DFT results

Task: estimate the HSE12 result for rhombohedral AuVF6 [R-3] (lattice parameters set to AgVF6 values) (remark: doubtful: it relaxed to a cell whose proportions differ from the given one's by over 8%).
Answer: calculated lowest direct band-gap energy E_dir 2.533 eV